r2SCAN gives Li2MgBr4 (space group Cmmm) (shear strain of +2.25% between the [100] and [001] directions) a lowest optical phonon at the zone centre (negative if imaginary) of 66.87 cm⁻¹.